Computed values

Formula & Space group & Functional & Result \\
\hline
orthorhombic YRhAl$_{3}$ & Pnma, orthorhombic & DFT-r2SCAN & 4d-projected electron count per Y site in the occupied bands 2.1; barycentre of the filled part of the Y 4d band referenced to the Fermi energy -2.11 eV; 4d-projected electron count per Rh site in the occupied bands 8.5; barycentre of the filled part of the Rh 4d band referenced to the Fermi energy -3.25 eV; 3p-projected electron count per Al site in the occupied bands 2.1; barycentre of the filled part of the Al 3p band referenced to the Fermi energy -3.21 eV \\
Sr3Rh3Si2 & Pnma & DFT-r2SCAN & ΔH$_{f}$ -0.68 eV per atom \\
orthorhombic Cs$_{2}$MnTaS$_{4}$ & Fddd, orthorhombic & r²SCAN+rVV10 shifted to the HSE06 gap & computed absorption onset relative to the band gap 0.36 eV; direct optical absorption onset E$_{onset}$ at 10 μm⁻¹ 0.93 eV; α$_{direct}$ at λ = 589 nm 2.0 per μm; limiting efficiency of a 0.5-micrometre-thick solar cell based on the direct absorption spectrum 12.1 % \\
hexagonal aluminium phosphite & P6$_{3}$/m, hexagonal & DFT-r2SCAN & bandgap pressure coefficient α$_{P}$ 64.4 meV/GPa; computed band-gap deformation potential dE_g/d ln V -2.09 eV; computed hydrostatic deformation potential of the lowest direct gap (dE/d ln V) -0.66 eV; B 32.5 GPa \\
orthorhombic SrMgAgZn$_{2}$ & Imm2, orthorhombic & DFT-r2SCAN & N(E$_{F}$) 0.54 per eV per atom \\
monoclinic ZnHCl & P2$_{1}$/c, monoclinic & r²SCAN+rVV10 & ΔH$_{f}$ -0.67 eV per atom \\
CdC4N2H4Cl2 & C2/m & r²SCAN+rVV10 & 4d-projected electron count per Cd site in the occupied bands 10; VBM-referenced center of mass of the occupied Cd 4d partial DOS -6.38 eV; 2p-projected electron count per C site in the occupied bands 2.8; VBM-referenced center of mass of the occupied C 2p partial DOS -5.35 eV; 2p-projected electron count per N site in the occupied bands 3.6; VBM-referenced center of mass of the occupied N 2p partial DOS -4.57 eV \\
triclinic Cs$_{7}$Ca$_{4}$(N$_{3}$)$_{15}$ & P$\bar{1}$, triclinic & DFT-r2SCAN & r2SCAN gap without SOC 4.40 eV \\
tetragonal Pd$_{2}$PtSb & P4/mmm, tetragonal & DFT-r2SCAN & resistivity × MFP, worst axis 15.1 ×10⁻¹⁶ Ω m² \\
orthorhombic Mn$_{5}$Co$_{6}$Sb & Immm, orthorhombic & DFT-r2SCAN & unscreened plasma frequency 2.87 eV; v$_{F}$,rms 2.47 ×10⁵ m/s; ρ$_{0}$ × λ 16.9 ×10⁻¹⁶ Ω m²; lowest Drude plasma frequency 2.55 eV; plasma frequency along the direction where it is highest 3.09 eV; ρ$_{0λ}$ along the best axis 15.5 ×10⁻¹⁶ Ω m² \\
tetragonal Zr$_{2}$Pd$_{2}$InSb & I$\bar{4}$2d, tetragonal & DFT-r2SCAN & modulus of rigidity (G) 57.6 GPa; modulus of elasticity in tension 150 GPa; lateral contraction ratio ν 0.30; density ρ 8.16 g/cm3; B 126 GPa; universal anisotropy factor A$_{U}$ 0.10 \\
orthorhombic ordered CsI$_{0.8}$Cl$_{0.2}$ & Immm, orthorhombic & r²SCAN+rVV10 & average volume of cesium atoms by Bader partitioning 42.0 Å^3; average volume of iodine atoms by Bader partitioning 63.1 Å^3; average volume of chlorine atoms by Bader partitioning 43.5 Å^3 \\
tetragonal RaTe$_{2}$ & I4/mcm, tetragonal & r²SCAN+rVV10 & electron effective mass 0.42 m_0 \\
tetragonal Ca$_{2}$Ir$_{3}$PtSn$_{4}$ & P$\bar{4}$m2, tetragonal & DFT-r2SCAN & nearest-neighbour bond length d(Ir–Sn) 2.59 Å; nearest-neighbour bond length d(Pt–Sn) 2.66 Å; nearest-neighbour bond length d(Ca–Sn) 3.35 Å \\
triclinic MgAl$_{2}$Si$_{6}$O$_{16}$ & P1, triclinic & DFT-HSE06 & computed direct band gap 6.64 eV; computed band gap including spin-orbit coupling 6.62 eV \\
Y4C2Te & Cmcm & DFT-r2SCAN & ΔH$_{f}$ -0.78 eV per atom \\